optB88-vdW//r2SCAN+rVV10 gives an inhibitor layer of (tert-butyl)(dimethylamino)dimethylsilane (bound by SiMe2(tBu)(NMe2) + H* → SiC6H15* + C2H7N) on amorphous HfO2 with 6.7 OH per nm² (1.19 nm² cell) (remark: r2SCAN+rVV10 missed its lab check on layers' densities and losses; one patch of a glass that a learned potential made; this layer may not form) a saturation coverage θ$_{sat}$ (filled until no sites remain or further molecules gain over 0.5 eV less than the first) of 1.7 molecules per nm².
optB88-vdW//r2SCAN+rVV10 predicts that an inhibitor layer of trimethoxy(propyl)silane (bound by Si(nPr)(OMe)3 + H* → SiC5H13O2* + CH4O) on methylated amorphous SiO2 (a model of SiOCH), with 2.8 Si-CH3 and 1.4 OH per nm² (1.45 nm² cell) (remark: r2SCAN+rVV10 missed its lab check on layers' densities and losses; another form might fill its gaps; one patch of a glass that a learned potential made; the slab may have a lower form; this layer may not form) has a saturation coverage θ$_{sat}$ (filled until no sites remain or further molecules gain over 0.6 eV less than the first) of 0.7 molecules per nm².
RPBE//r2SCAN+rVV10 gives an inhibitor layer of benzoic acid (bound by PhCOOH → C7H5O2* + ½ H2) on bare (111) face of copper (cell footprint 1.48 nm²) (remark: r2SCAN+rVV10 missed its lab check on layers' densities and losses) a saturation coverage θ$_{sat}$ (filled until no sites remain or further molecules gain over 0.6 eV less than the first) of 4.0 molecules per nm².
optB88-vdW//r2SCAN+rVV10 gives an inhibitor layer of phenol (bound by phenol → C6H5O* + H*, opening a bond of the surface) on amorphous Si3N4 with 4.3 NH2 and 4.3 NH per nm² (1.16 nm² cell) (remark: r2SCAN+rVV10 missed its lab check on layers' densities and losses; one patch of a glass that a learned potential made; sensitive to the site; the slab has a lower form) a saturation coverage θ$_{sat}$ (filled until no sites remain or further molecules gain over 0.6 eV less than the first) of 2.6 molecules per nm².
RPBE//r2SCAN+rVV10 predicts that an inhibitor layer of ethanethiol (bound by EtSH → C2H5S* + ½ H2) on bare (110) face of tungsten (cell footprint 1.48 nm²) (remark: r2SCAN+rVV10 missed its lab check on layers' densities and losses; the full layer's count is a toss-up) has a saturation coverage θ$_{sat}$ (filled until no sites remain or further molecules gain over 2.0 eV less than the first) of 6.1 molecules per nm².
r2SCAN+rVV10 predicts that an inhibitor layer of methanesulfonic acid (bound by MeSO3H → CH3SO3* + ½ H2) on TiN(100) (clean surface) (cell footprint 1.78 nm²) (remark: this method missed its lab check on layers' densities and losses) has a saturation coverage θ$_{sat}$ (filled until no sites remain or further molecules gain over 2.0 eV less than the first) of 5.6 molecules per nm².
optB88-vdW//r2SCAN+rVV10 predicts that an inhibitor layer of thiophene (bound by thiophene → C4H4S*) on bare (0001) face of ruthenium (cell footprint 1.57 nm²) (remark: r2SCAN+rVV10 missed its lab check on layers' densities and losses; a denser layer of further products may form) has a saturation coverage θ$_{sat}$ (filled until no sites remain or further molecules gain over 2.2 eV less than the first) of 2.5 molecules per nm².
HSE06-D3(BJ)//r2SCAN+rVV10 predicts that an inhibitor layer of benzotriazole (bound by benzotriazole + OH* → C6H4N3* + H2O) on a-Al$_{2}$O$_{3}$ (7.2 OH/nm²) (cell footprint 1.11 nm²) (remark: r2SCAN+rVV10 missed its lab check on layers' densities and losses; one patch of a glass that a learned potential made; the slab has a lower form) has a saturation coverage θ$_{sat}$ (filled until no sites remain or further molecules gain over 0.8 eV less than the first) of 3.6 molecules per nm².
rev-vdW-DF2//r2SCAN+rVV10 predicts that an inhibitor layer of ethanethiol (bound by EtSH → C2H5S* + ½ H2) on bare Mo(110) (1.54 nm² cell) (remark: r2SCAN+rVV10 missed its lab check on layers' densities and losses) has a saturation coverage θ$_{sat}$ (filled until no sites remain or further molecules gain over 2.0 eV less than the first) of 6.5 molecules per nm².